With RPBE//rev-vdW-DF2, we obtain for COOH* → CO2* + H* on the Si-terminated C54-TiSi2(111) surface a reaction barrier measured from the adsorbed reactant of 0.94 eV.
Calculations on the gas-phase dissociation SnMe3⁻ → SnMe2⁻ + CH3 with ωB97M-V//ωB97X-D3(BJ) (remark: not checked against measurements) yield a D(0 K) of 2.51 eV.
With r²SCAN + T-matrix and Boltzmann transport, we obtain for interstitial Au in 3C-SiC (F-43m) (charge +1, no free-carrier scattering) (remark: this method missed its lab check on dopants that give free carriers; the defect's scattering is probably a little low) a kL (300 K, defect conc. 1e17 cm⁻³) of 499 W/m-K, a lattice thermal conductivity κL (300 K, 1e18 defects/cm³) of 469 W/m-K, a phononic thermal conductivity at 300 K with 1 × 10¹⁹ defects per cubic centimetre of 340 W/m-K and a phonon thermal conductivity at 300 K and a defect density of 1 × 10²⁰ cm⁻³ of 130 W/m-K.
Calculations on GaAs (F-43m) with Ge on 1.56% of the Ga sites (3.4×10²⁰ cm⁻³) (periodic array of neutral dopants, at the undoped r2SCAN lattice) with r2SCAN meta-GGA (remark: the same calculation in HSE06 missed its lab check) yield a change in the electron optical mass on including SOC (rigid bands of the undoped host filled with as many electrons) of 1 %.
With RPBE, we obtain for RuAl (ruthenium aluminide) (#221) (in shear on (110) along [1-11], other stresses relaxed) (remark: not checked against measurements; in r2SCAN an instability sets in before the peak) an engineering shear strain at peak shear stress of 24.5 %.
With B2GP-PLYP-D3(BJ)//ωB97X-D3(BJ), we obtain for gaseous HfF2 (name: hafnium difluoride) (remark: not checked against measurements) a vertical detachment energy (VDE) of the anion of 1.09 eV.
Calculations on the (101) surface of NiSi (Pnma) (outer planes as cut: Si/Si/Si/Si at depths of 0.0/0.6/1.4/2.0 Å, axes: 5.2 × 3.4 × 5.6 Å) with rev-vdW-DF2 (remark: not checked against measurements) yield a workfunction of 4.90 eV. Experimentally, NiSi (Pnma) has a work function of 4.82 eV.
Calculations on the gas-phase reaction e + HfH3(SH) → HfH2(SH) + H⁺ + 2e with CCSD(T)//ωB97X-D3(BJ) (remark: not checked against measurements) yield a thermochemical threshold at 0 K of 16.95 eV.
With ωB97M-V//PBE0-D3(BJ), we obtain for the gas-phase reaction [Sc(nPr)3]2 → 2 Sc(nPr)3 (remark: not checked against measurements) a reaction enthalpy for dissociation at 298 K of 185.4 kJ/mol, a Gibbs free energy change of the reaction at 298 K and 1 bar of 137 kJ/mol, a Gibbs free energy change of the reaction at 500 K and 1 bar of 98 kJ/mol and a Gibbs free energy change of the reaction at 700 K and 1 bar of 58 kJ/mol.
With rev-vdW-DF2, we obtain for BuOH adsorbed on bare RuO2(110) (coverage 0.85 per nm², intact) a length of the shortest adsorbate-to-surface O-Ru bond of 2.14 angstrom.
Calculations on the reaction O-H* + Hf(MeCp)2Me(OMe) → O-Hf(MeCp)2(OMe)* + CH4 (Hf(MeCp)2Me(OMe) = methoxo(methyl)bis(methylcyclopentadienyl)hafnium) at a full inhibitor layer of bis(dimethylamino)dimethylsilane (bound by SiMe2(NMe2)2 + H* → SiC4H12N* + C2H7N; 2.1 per nm²), less one molecule per cell, on amorphous SiO2 with 4.1 OH per nm² (1.45 nm² cell) with r²SCAN+rVV10 (remark: not checked against measurements; one patch of a glass that a learned potential made; the reference layer relaxed to a lower form; the slab has a lower form) yield an ETS relative to the separated reactants of 0.17 eV, an Ea from the adsorbed state of 1.11 eV, an ETS(inhibited) − ETS(uninhibited), each at its best site of 0.91 eV, a reaction energy before product desorption, relative to the separated reactants of -2.22 eV and a reaction energy from the separated reactants to the separated products of -2.10 eV.
Calculations on Li2AuGe (#216) (r2SCAN structure) with HSE06 + Boltzmann transport with a constant mean free path (remark: the same calculation in r2SCAN missed its lab check) yield an ordinary low-field Hall coefficient RH at 295 K (negative for electrons) of 2.01 ×10⁻¹⁰ m³/C.
With HSE06 hybrid DFT, we obtain for the Vac_Si–C_Si center in Si (silicon) (charge +1, spin 1/2, about C3v symmetry, nucleus: C with 3 Si at 1.91 Å, part of the defect and with the most spin) (remark: sensitive to the k-mesh) an isotropic ¹³C hyperfine coupling constant of 71.7 MHz, a ¹³C anisotropic hyperfine parameter b (A∥ = a + 2b) of 49.1 MHz, a Voronoi spin population of the atom of 0.564 electrons, a s contribution to the site's PAW-sphere spin magnetisation of 0.020 electrons and a spin-up minus spin-down p occupation in the atom's PAW sphere of 0.281 electrons.
With ωB97X-D3(BJ), we obtain for the gas-phase reaction MoOF4 + cyclo[OSiH2OSiH2OSiH2OSiH2] → MoO(OSiH2OSiH2OSiH2OSiH2F)F3 (second reactant: a molecular model of a siloxane ring of four Si; surface modeled: silica) (remark: the new group bends back onto the metal, which a surface may not allow) a ΔrS(298 K, 1 bar) of -181.4 J/(mol K) and a reaction zero-point energy change ΔE_ZPE of 6.1 kJ/mol.
Calculations on LaPtAl (#62) (r2SCAN structure, axes b < a < c) with LAK + Boltzmann transport with a constant mean free path (remark: not checked against measurements) yield a [ρ(B) − ρ(0)]/ρ(0) (orbital, B ⊥ J, mean of three axes, Bλ = 100 T nm) of 3.6 %, a [ρ(B) − ρ(0)]/ρ(0) (orbital, B ⊥ J, mean of three axes, Bλ = 1000 T nm) of 88 %, an ordinary (orbital) longitudinal magnetoresistance averaged over three axes at a field–mean-free-path product of 100 T nm of 1.8 % and an ordinary (orbital) longitudinal magnetoresistance averaged over three axes at a field–mean-free-path product of 1000 T nm of 32 %.
Calculations on interstitial H near the SiO2/Si0.5Ge0.5(001) interface, with Si0.5Ge0.5 strained to match Si (1.8 Å into the amorphous SiO2 from interface 1, bonded to 1 Si at charge +1, bonded to 1 Si at charge -1) with HSE06 hybrid DFT (remark: one site in one model; this method missed its lab check) yield a trap energy ET − Ev in Si0.5Ge0.5 band-edge reference, vertical transition 0 → -1 of 0.75 eV, a relaxation energy after the vertical transition from charge 0 to -1 of 0.41 eV, a trap energy ET − Ev in Si0.5Ge0.5 band-edge reference, vertical transition -1 → 0 of -0.11 eV, a relaxation energy after the vertical transition from charge -1 to 0 of 0.45 eV and a configuration coordinate displacement ΔQ for the 0/-1 transition of 4.4 amu^½ Å.
With PBE0-D3(BJ)//ωB97X-D3(BJ), we obtain for the gas-phase reaction e + MnBr(CO)2 → Mn(CO)2 + Br⁺ + 2e (remark: not checked against measurements) a thermochemical threshold at 0 K of 15.32 eV.
With r²SCAN + a Boltzmann-Landauer line model, we obtain for a polycrystalline CsCl-type IrAl interconnect line with a 1 nm nonconducting liner (trench twice as deep as wide, 295 K, diffuse walls, grains as long as the conductor is wide) (remark: not checked against measurements; some of the line model's inputs missed their lab checks; the functionals differ widely on the bulk resistivity; the grain boundaries' resistance may not be converged) a resistance per length, 8 nm wide trench of 19200 Ω/μm, a resistance per length, 10 nm wide trench of 8650 Ω/μm, a resistance per length, 15 nm wide trench of 2210 Ω/μm, a resistance per length, 20 nm wide trench of 879 Ω/μm, a resistance per length, 50 nm wide trench of 54.1 Ω/μm and a resistance per length, 12 nm wide trench of 4630 Ω/μm.
With HISS, we obtain for self-trapped holes (a peroxide at charge +2) in amorphous In-Ga-Zn oxide (In:Ga:Zn = 1:1:2) (on atoms within a few Å of an O site at the top of the valence band, originally bonded to Zn at 1.82 Å, Zn at 1.91 Å, In at 2.14 Å, Fermi level at the conduction band minimum, against the perfect film) (remark: a learned potential made the glass; not checked against measurements, and a related check on crystals missed; one site in one model) a formation energy in charge state +2 of 4.55 eV.
Calculations on nitrogen substituting for oxygen in amorphous gallium zinc oxide with Ga:Zn = 1:1 (at an O site originally bonded to Ga at 1.80 Å, Zn at 1.85 Å, Zn at 1.96 Å) with DD-PBE0 (remark: a learned potential made the glass; not checked against measurements, and a related check on crystals missed; a single hole may be bound too weakly; one site in one model) yield an effective correlation energy U_eff of 0.55 eV.
Calculations on a surface Ru atom (bonded to 9 Ru, and to Cl of the adsorbate; 1.2 Å below the adsorbate-free surface's top heavy atom; one of 2 alike) beside intact adsorbed TaCl5 on Ru(0001), with a quarter layer of O in hcp hollows (2×2) (coverage 0.99 per nm²) with RPBE ΔSCF on r²SCAN+rVV10 geometries (remark: its lab check passed, but had no case like this) yield a Ru 3d5/2 core-level binding energy relative to EF (calibrated against one experimental peak) of 279.67 eV and an EB(Ru 3d5/2) − EB(substrate Ru 3d5/2) of -0.33 eV.
Calculations on a vacancy on O's site in ZnInGaO4 (indium gallium zinc oxide) (#160) (ordered model, (1 Zn + 3 In)-coordinated O site, charge +2, no free-carrier scattering, 1e20 defects/cm³, 300 K, relaxation-time approximation) with PBEsol (partly with r²SCAN force constants) + T-matrix and Boltzmann transport (remark: the same calculation in r2SCAN missed its lab check on dopants that give free carriers; the defect's scattering is probably a little low; the real, disordered material conducts heat much less well; a lower structure may have been missed; this charge state may not be the stable one) yield a frequency below which phonons contribute 50% of κL of 1.3 THz and a mean free path below which phonons carry 50% of the heat of 220 nm.
Calculations on N on O's site next to a vacancy of Al in α-Al2O3 (R-3c) (charge -1, spin 1/2, about C1 symmetry) with r²SCAN on HSE06 geometries yield a total spin population on the Al atoms of 0.01 electrons, a total spin population on the N atoms of 0.82 electrons and a total spin population on the O atoms of 0.17 electrons.
With r²SCAN+rVV10 on rev-vdW-DF2 geometries, we obtain for lone V atom on a substrate-free pristine 1H-NbS2 single layer (remark: not checked against measurements; noisy, as this method makes the sheet falsely magnetic) a trans-sheet penetration energy barrier measured from the as-landed position of 3.00 eV.